formula & symmetry & system & method & remark & result & expt. \\
\hline
dicalcium germanide (Ca$_{2}$Ge) & Pnma, #62 & - & HSE06+SOC & - & undoped conductivity σ along lattice vector a divided by scattering time τ at 600 K 0.0046 ×10¹⁸ per Ω m s; undoped conductivity σ along lattice vector a divided by scattering time τ at 900 K 0.091 ×10¹⁸ per Ω m s; b-axis electrical conductivity per relaxation time σ/τ of the undoped material at 600 K 0.0045 ×10¹⁸ per Ω m s; b-axis electrical conductivity per relaxation time σ/τ of the undoped material at 900 K 0.086 ×10¹⁸ per Ω m s; intrinsic electrical conductivity in the c direction divided by the relaxation time at 600 K 0.0016 ×10¹⁸ per Ω m s; intrinsic electrical conductivity in the c direction divided by the relaxation time at 900 K 0.040 ×10¹⁸ per Ω m s & - \\
PbGe4O9 & C2 & - & r²SCAN & signs depend on the cell's orientation & piezoelectric coefficient e14 0.16 C/m²; piezoelectric coefficient e16 -0.90 C/m²; piezoelectric coefficient e21 -0.75 C/m²; piezoelectric coefficient e22 -1.11 C/m²; piezoelectric coefficient e23 -0.65 C/m²; piezoelectric coefficient e25 -0.36 C/m² & - \\
Ca4Te2SeS & P2/m & - & HSE06+SOC & - & electrical conductivity per relaxation time σ/τ of the undoped material at 900 K 3.2e-05 ×10¹⁸ per Ω m s & - \\
cubic ZnIn2S4 & Fd-3m & electrons & HSE06+SOC & - & largest ratio of power factor to scattering time at room temperature with a thermopower of at least 100 μV/K in magnitude 1.7 ×10¹⁰ W/(m K² s); largest ratio of power factor to scattering time at 600 K with a thermopower of at least 100 μV/K in magnitude 21 ×10¹⁰ W/(m K² s) & - \\
BaSrAgBi & F-43m & - & r2SCAN+rVV10 & - & one-dimensional rms displacement of Ba atoms at 298 K 0.122 Å; one-dimensional rms displacement of Sr atoms at 298 K 0.128 Å; one-dimensional rms displacement of Ag atoms at 298 K 0.180 Å; one-dimensional rms displacement of Bi atoms at 298 K 0.118 Å & - \\
lanthanum lutetium oxide (LaLuO$_{3}$) & R$\bar{3}$, #148 & - & r²SCAN & - & static ε$_{r}$ 19 & LaLuO3 (perovskite, Pnma): static permittivity 22 (single crystal) \\
Rh1 Si1 Te1 & P2$_{1}$/c, #14 & holes in the valence band & r2SCAN+SOC & The undoped crystal's own electrons and holes change the coefficient by 10 μV/K or more up to 10¹⁸ per cm³ at 600 K and up to 10¹⁹ at 900 K, and the second set's often at heavier doping and lower temperature too. Those values hang on the gap, and on giving electrons and holes the same relaxation time. r2SCAN usually makes a gap too narrow. HSE06 gives these bands a gap of 0.95 eV & thermopower at 900 K for a doping level of 1e+18 cm⁻³ 160 uV/K; thermopower at 900 K for a doping level of 1e+19 cm⁻³ 423 uV/K; thermopower at 900 K for a doping level of 1e+20 cm⁻³ 324 uV/K; thermopower at 900 K for a doping level of 1e+21 cm⁻³ 146 uV/K & - \\
Ag1 Ga5 S8 & P$\bar{4}$2m, #111 & at 600 kelvin & r²SCAN & - & median velocity of phonons carrying heat along the best-conducting direction 1.5 km/s; median τ$_{ph}$ (heat carriers, highest-κ direction) 4.5 ps & - \\
δ-germanium disulphide & I4$_{1}$/acd, #142 & at 300 kelvin & r2SCAN+rVV10 & - & κ$_{L}$ ∥ a (within one 100 nm grain) 1.3 W m-1 K-1; lattice contribution to the thermal conductivity along b within one grain of size 100 nm 1.3 W m-1 K-1; phonon thermal conductivity in the c direction inside one 100 nm grain 1.6 W m-1 K-1 & - \\
Li2Ga2GeS6 & Fdd2 & - & r²SCAN & signs depend on the cell's orientation & electro-optic coefficient r$_{51}$ -2.35 pm/V; electro-optic coefficient r$_{33}$ 1.17 pm/V; electro-optic coefficient r$_{13}$ -1.12 pm/V; electro-optic coefficient r$_{23}$ 0.51 pm/V; electro-optic coefficient r$_{42}$ 0.45 pm/V & - \\
wurtzite-derived Mg$_{2}$PN$_{3}$ & - & - & r²SCAN & - & powder SHG coefficient 1.07 pm/V; maximum second-order NLO coefficient d for co-polarized fundamental and SH waves 1.46 pm/V; Miller's ratio 0.041 pm/V & - \\
Al3 O7 Sr1 Y1 & Cmm2, #35 & - & r²SCAN & - & index of refraction for a-polarized light 1.762; n (E ∥ b) 1.734; refractive index for light polarized along the c axis 1.742 & - \\
titanium(III) oxide chloride (TiOCl) & Pmmn, #59 & at 300 kelvin & r2SCAN+U+rVV10 & - & third-order anharmonic force in classically sampled thermal configurations as a percent of the harmonic force 17; four-phonon share of heat-carrying phonon scattering in per cent 19; wave-like tunneling share of κ$_{L}$ in percent 2 & - \\
C1 Ga3 N3 Si1 & Pm, #6 & - & r²SCAN & signs depend on the cell's orientation & Pockels tensor component r$_{23}$ (electronic part) -0.39 pm/V; Pockels tensor component r$_{42}$ (electronic part) -0.39 pm/V; Pockels tensor component r$_{62}$ (electronic part) 0.56 pm/V; Pockels tensor component r$_{11}$ (electronic part) -0.58 pm/V; Pockels tensor component r$_{53}$ (electronic part) 0.45 pm/V; Pockels tensor component r$_{21}$ (electronic part) 0.58 pm/V & - \\
ordered W$_{0.75}$Mo$_{0.25}$Te$_{0.5}$Se$_{1.5}$ & P$\bar{6}$m2, #187 & - & r2SCAN+SOC & The undoped crystal's own electrons and holes change the coefficient by 10 μV/K or more up to 10¹⁸ per cm³ at 600 K and up to 10¹⁹ at 900 K, and the second set's often at heavier doping and lower temperature too. Those values, of which some even have their sign reversed, hang on the gap, and on giving electrons and holes the same relaxation time. r2SCAN usually makes a gap too narrow. HSE06 gives these bands a gap of 1.08 eV & intrinsic carrier concentration n$_{i}$ at T = 600 K 9.7e+16 cm⁻³; intrinsic carrier concentration n$_{i}$ at T = 900 K 2.5e+18 cm⁻³ & - \\
gallium sesquiselenide (Ga$_{2}$Se$_{3}$) & I4$_{1}$md, #109 & holes in the valence band & r2SCAN+SOC & - & thermopower at 600 K for a doping level of 1e+18 cm⁻³ 606 uV/K; thermopower at 600 K for a doping level of 1e+19 cm⁻³ 410 uV/K; thermopower at 600 K for a doping level of 1e+20 cm⁻³ 234 uV/K; thermopower at 600 K for a doping level of 1e+21 cm⁻³ 102 uV/K & - \\